First-principles data

When a substitutional S impurity at the As site (site 1 of 3) in triclinic In3Ga2AlAs6 [P1] (1 in 18) is calculated with PBEsol (remark: doubtful), the substitutional energy is -0.09 eV.
We ran MACE-MPA-0 (machine-learned potential) on a substitutional Hf impurity at the Ti site in L12 titanium trialuminide [Pm-3m] (1 in 8) and found that its substitutional energy is 0.13 eV.
We ran HSE06 on a substitutional Mo impurity at the Zr site (next to 6 Au and 4 Pt) in tetragonal Zr2PtAu3 [P4mm] (1 in 8) (remark: doubtful: it includes the strain energy of another functional's geometry) and found that its substitutional energy is 3.52 eV.
We ran PET-OMAD-S (machine-learned potential) on a substitutional In impurity at the Al site (site 2 of 2) in tetragonal NbPt12Al3 [P4/mmm] (1 in 6) and found that its substitutional energy is 1.36 eV.
We ran r2SCAN+D3(BJ) on Bi substituting for Se (site 3 of 4) in NbSn4S6Se4 [P3m1] (1 in 12) (remark: doubtful: the cells may differ in a second way, such as a distortion that only some of them made, so their differences needn't come from the stated change) and found that its substitutional energy is 1.59 eV.
We ran rVV10 on a substitutional Al impurity at the Si site (site 1 of 2) in orthorhombic silicon diarsenide (1 in 16) and found that its substitutional energy is 0.00 eV.
We ran PET-OMAD-S (machine-learned potential) on In substituting for Al in AuAl [Cmcm] (1 in 12) and found that its substitutional energy is 0.63 eV.
When a substitutional In impurity at the Ga site in rhombohedral Zr2GaC [R3m] (1 in 7) is calculated with HSE06, the substitutional energy is 0.16 eV.
When a substitutional Hf impurity at the Y site (14-fold site) in tetragonal Y3ZrRh4 [P4/mmm] (1 in 12) is calculated with PBEsol, the substitutional energy is 0.05 eV.
When a substitutional Hf impurity at the Y site in tetragonal CaYIn6 [P4/mmm] (1 in 4) is calculated with HSE06 (remark: doubtful: it includes the strain energy of another functional's geometry), the substitutional energy is 1.58 eV.
We ran PBEsol on a substitutional Ti impurity at the Al site in sodalite-type tetracalcium trialuminate (1 in 12) and found that its substitutional energy is 1.56 eV.
When S substituting for Cl (site 2 of 2) in Cs4Cl3Br [Cmmm] (1 in 12) is calculated with PBEsol, the substitutional energy is 3.44 eV.